According to LAK + defect scattering theory, interstitial Si in Ni3Si (Pm-3m) (having pushed one Ni off its site) (remark: not checked against measurements; less reliable, as a host atom has left its site) has a residual resistivity per atomic percent in the dilute limit of 99.5 μΩ cm per at.%.
At the CCSD(T)//PBE0-D3(BJ) level, the gas-phase reaction GaCp3 + H2O → GaCp2(OH) + CpH (remark: not checked against measurements) shows a heat of reaction at 298 K (ΔH, negative if exothermic) of -11.2 kJ mol⁻¹.
According to rev-vdW-DF2, an adsorbed silver cluster of 5 atoms on clean MgO(100) (lowest-lying isomer found, unreacted with the support) (remark: the same calculation in r2SCAN+rVV10 missed its lab check) has an energy released per atom when isolated adatoms aggregate into the cluster (positive if exothermic) of 1.01 eV, an energy required to detach a single atom from the cluster onto the bare surface as an isolated adatom of 1.19 eV, a per-atom energy with the bulk metal as zero of 1.19 eV, a mean adsorption energy per atom relative to free atoms (positive = exothermic) of 1.58 eV and a ΔE of fission into supported clusters of size 3 and 2 of 1.24 eV.
According to PBEsol + Boltzmann transport with a constant mean free path, Ba5Al5Sn (No. 187) (r²SCAN geometry) (remark: the same calculation in r2SCAN missed its lab check) has an ordinary Hall effect (OHE) coefficient in a weak a-axis magnetic field at 295 K (negative for electrons) of 14.1 ×10⁻¹⁰ m³/C, a normal Hall coefficient at 295 K in a weak magnetic field parallel to c (negative for n-type conduction) of 3.86 ×10⁻¹⁰ m³/C and an ordinary ⟨R_H⟩ (295 K, B → 0, orientation average) of 10.7 ×10⁻¹⁰ m³/C.
At the r2SCAN level, Fe on Ga's site in InGaZnO4 (P2/m) (with its cations ordered, in its lowest form at each charge) (remark: the supercell may bias an open shell's anisotropy; not checked against measurements) shows a lowest diagonal component of the elastic dipole tensor in its principal axes, for charge state +1 and a Fermi level at the valence band edge (positive if it swells the crystal) of -0.2 eV, a middle principal elastic dipole moment at charge +1, Fermi level at VBM (sign convention: positive expands the crystal) of 0.9 eV and a largest eigenvalue of the defect force-dipole tensor at charge +1, with the Fermi level at the valence band edge (positive when the defect expands the lattice) of 2.0 eV.
At the optB88-vdW//r2SCAN+rVV10 level, the reaction O-H* + HfCp2Me2 → O-Hf(C5H5)Me2* + CpH (HfCp2Me2 = bis(cyclopentadienyl)dimethylhafnium) on amorphous HfO2 with 6.7 OH per 100 Å² of surface (1.19 nm² surface unit cell) (remark: not checked against measurements; one patch of a glass that a learned potential made) shows an energy change of reaction from isolated reactants to adsorbed products of -1.10 eV, a reaction energy from the separated reactants to the separated products of -0.53 eV and an energy cost of desorbing the volatile by-product of 0.57 eV.
At the rev-vdW-DF2 level, Ta(NtBu)(NEt2)3 adsorbed on bare Mo(110) (molecularly adsorbed at 0.65 per nm²) (remark: the same calculation in r2SCAN+rVV10 missed its lab check) shows an adsorbate binding energy E_b (more negative = stronger binding) of -3.01 eV.
At the PBE0-D3(BJ)//ωB97X-D3(BJ) level, the WOF + F⁺ + 2e⁻ channel in the electron ionization of gas-phase WOF2 (remark: not checked against measurements) shows a thermochemical threshold E_th(0 K) of 23.31 eV.
According to RPBE//rev-vdW-DF2, CHC adsorbed on Si/Ti-terminated C54-TiSi2(131) (axes a < b < c) (remark: the same calculation in rev-vdW-DF2 missed its lab check) has a ΔE_f [CH4(g)/H2(g) reference] of 3.16 eV.
According to r2SCAN+rVV10, Ti-doped m-ZrO2 (P21/c), 12.5 cat% Ti (on a (111) polar-phase template at +2% epitaxial strain, in its own energetically favored orientation, one Zr28Ti4O64 quasirandom configuration) has an average Born effective charge of Ti of 5.24 e, an average Born effective charge of Zr of 5.37 e and an average Born effective charge of O of -2.68 e.
According to r2SCAN, HfO2 (polar orthorhombic, No. 29) doped with Ga and Nb on 12.5% and 12.5% of the cation sites respectively (unstressed, disorder represented by a single Hf24Ga4Nb4O64 quasirandom cell) (remark: not checked against measurements) has a cell length a of 5.301 angstrom, a unit-cell parameter b of 4.974 angstrom and a c-axis lattice parameter of 5.027 angstrom.
At the rev-vdW-DF2 level, the band of the umbrella of CH3 bonded to Si (one mode per cell) at the reacting site after the step O-H* + SiMe2(NMe2)2 → O-SiMe(NMe2)2* + CH4 on α-cristobalite SiO2(101) with a single-silanol density of 4.9 nm⁻² (1.6 nm² supercell) (remark: not checked against measurements; the product may have lower forms) shows a surface-normal component of the infrared intensity per cell of 7.1 km/mol.
At the binary-encounter-Bethe (BEB) theory on Hartree-Fock orbitals with an ωB97M-V threshold level, gaseous Se(vinyl)2 (name: divinylselenium) (remark: not checked against measurements) shows a maximum total electron ionization cross section σ_max of 13.7 Å² and an electron energy at the peak of the ionisation cross section of 68 eV.
According to r2SCAN, the Σ59 (3 3 10)[1-10] symmetric tilt grain boundary in bcc Ta (remark: not checked against measurements) has a Griffith work of fracture of the perfect crystal on the boundary planes of 5.83 J/m².
At the ωB97M-V/SMD//B3LYP-D4 with no outer waters and a literature proton hydration energy level, the acid dissociation [Sn(H2O)5]²⁺ ⇌ [Sn(OH)(H2O)3]⁺ + H2O + H⁺ in water (remark: this method missed its lab check; the method's mean absolute error on like measurements is 4.1 log units) shows an acid dissociation exponent at 25 °C of -2.7 and a Δ_rG° at 25 °C of -15.4 kJ mol⁻¹.
According to r2SCAN, Zr at the fcc Cu Σ13 (320)[001] symmetric tilt boundary (solute at the Cu site with the most free volume, 1 atom per 0.69 nm²) (remark: this method missed its lab check) has a segregation energy ΔE_seg from a bulk Cu substitutional site (negative if bound) of -1.29 eV.